Simulation summary

- Li4Cd4TiAg (P4/m): DFT-LDA (remark: doubtful: it includes the strain energy of another functional's geometry) energy of mixing from Li2Cd2Ag and Li2Cd2Ti in the P4/m structure 50.94 meV/atom